Calculated properties

Compound	Space group	System	Theory	Remark	Result
Mo	Im-3m	N trapped at a vacancy, N next to 5 Mo, including the vacancy's formation, N taken from NH3 with release of H2	DFT (r2SCAN)	not checked against measurements	solution energy (without zero-point energy) 2.67 eV; solution energy (with zero-point energy) 2.25 eV
bare, unpassivated (100) TiN	-	As atom (bonded to 3 H, and to Ti of the surface) of intact adsorbed AsH3, adsorbed at an areal density of 0.86/nm²	RPBE ΔSCF on r2SCAN+rVV10 geometries	not checked against measurements	core-level As 3d5/2 binding-energy shift (relative to As bonded to 3 H in gaseous AsH3, after adding the adsorbate-free surface's work function) -2.69 eV
bare Mo(110) vs. amorphous Si3N4 (4.3 nm⁻² NH2, 4.3 nm⁻² NH)	-	initial uptake of bis(cyclopentadienyl)dihydridomolybdenum after the inhibitor (dimethylamino)trimethylsilane (100 Pa; a layer with a one-molecule gap in each cell wherever it stays), partial pressure of the precursor: 10 Pa	transition-state theory on r2SCAN+rVV10 (no better than guessing on published processes)	this method missed its lab check on sticking probabilities; first steps on ideal surfaces, not a film's selectivity; one patch of a glass that a learned potential made; the slab has a lower form; this approach missed its lab check on selectivity; uptake on Mo(110) may be too high	log10 of the uptake rate on Mo(110) over that on Si3N4 (150 °C) 21.8; log10 of the uptake rate on Mo(110) over that on Si3N4 (250 °C) 18.7; log10 of the uptake rate on Mo(110) over that on Si3N4 (350 °C) 16.6
the reaction AlH3F* + TaF4* → TaHF4* + AlH2F* on Al-terminated Al3Ta(110)	-	-	harmonic transition-state theory on optB88-vdW//rev-vdW-DF2	the same calculation in rev-vdW-DF2 missed its lab check on barriers; the saddle is mainly another motion than the bond's breaking	log10 of the forward rate constant in s⁻¹ (200 °C, per site at unit coverages) 9.8; log10 of the forward rate constant in s⁻¹ (300 °C, per site at unit coverages) 10.4; log10 of the forward rate constant in s⁻¹ (400 °C, per site at unit coverages) 10.8; log10 of the backward rate constant in s⁻¹ (300 °C, per site at unit coverages) 8.7
volume diffusion of aluminum in copper	-	-	RPBE	the same calculation in r2SCAN missed its lab check	migration barrier of the pair of substitutional Al and a vacancy on Cu sites 0.65 eV
surface reaction cyclo[C(CH2CH3)(O)CHCHCHCH](ads) → cyclo[C(CH2CH3)(O)CHCCHCH](ads) + H(ads) on Ir(211)	-	-	rev-vdW-DF2	not checked against measurements	reaction energy (each species adsorbed separately) 0.40 eV
amorphous Al2O3 with 7.2 F per nm²	-	O atom (bonded to C, and to Al of the surface) of intact adsorbed HCOOH, coverage 0.90 per nm²	r2SCAN ΔSCF on r2SCAN+rVV10 geometries	its lab check passed, but had no case like this; one small patch, and a learned potential made the glass; the surface is metastable, as it has a lower form	core-level O 1s binding energy (from the vacuum level of the adsorbate-free surface, calibrated to one measured line) 540.49 eV; core-level O 1s binding-energy shift (relative to the substrate's own line) 2.77 eV; initial-state part of the O 1s shift (relative to the substrate's own line) 1.76 eV; final-state (screening) part of the O 1s shift (relative to the substrate's own line) 1.01 eV
silicon	No. 227	γ-line for a rigid shift of 1/6[11-2] on the (111) plane, glide-set plane, 2% in-plane biaxial tension	DFT (r2SCAN)	not checked against measurements	unstable stacking fault energy (relaxed only along the normal) 1801 mJ/m²; fraction of the slip at the energy's maximum (relaxed only along the normal) 0.5; greatest restoring stress (relaxed only along the normal) 26.54 GPa; fault energy after the whole slip (relaxed only along the normal) 80.8 mJ/m²
surface reaction cyclo[CCHCH2CHCHCHCH2CH](ads) → cyclo[CCCH2CHCHCHCH2CH](ads) + H(ads) on Rh(111)	-	-	rev-vdW-DF2	this method missed its lab check	activation barrier from the adsorbed reactant 0.45 eV
monoclinic (P21/c) Hf0.5Zr0.5O2 with Ca on 3.12% of the cation sites and compensating vacancies on 1.56% of the O sites	-	clamped to the polar phase's (111) plane at +3% biaxial strain, in its own lowest orientation, one quasi-random Zr16Hf15CaO63 cell	DFT (LDA)	not checked against measurements	shortest edge of the pseudocubic cell 4.938 Å; middle edge of the pseudocubic cell 5.095 Å; longest edge of the pseudocubic cell 5.308 Å
bixbyite indium(III) oxide	-	Pt_In, In site with S6 symmetry, charge state +1, free-carrier scattering neglected, defect concentration 1 × 10²⁰ cm⁻³	PBEsol (partly with r2SCAN force constants) + T-matrix and Boltzmann transport	the same calculation in r2SCAN missed its lab check on dopants that give free carriers; the defect's scattering is probably a little low	reduction of the lattice thermal conductivity at 300 K 6.3 %; added thermal resistivity at 300 K 5.3 m K/kW
the gas-phase dissociative electron attachment e⁻ + OsCp → Os⁻ + Cp	-	-	CCSD(T)//ωB97X-D3(BJ)	not checked against measurements; some of this molecule's thresholds have a large triples correction; a structure keeps a stray imaginary mode	thermochemical threshold energy at 0 K 2.49 eV